{"compound": "Hf₂La₂O₅S₂", "space_group": "I4/mmm, No. 139", "method": "r²SCAN with independent particles and HSE06's gap, where absorption reaches 1 per μm", "remark": "0.70 eV above the gap", "photon energy at which absorption reaches 1 per μm [eV]": 3.99}
{"compound": "ordered Cd₀.₂Zn₀.₈Se", "space_group": "I4̄m2, No. 119", "method": "r²SCAN with independent particles and HSE06's gap, where absorption reaches 1 per μm", "photon energy at which absorption reaches 1 per μm [eV]": 2.10}